Calculated properties

HfSe4 (space group P4/mcc, No. 124) was studied in DFT-LDA (remark: doubtful: it includes the strain energy of another functional's geometry), where its formation energy from the elements equals -0.78 eV atom⁻¹.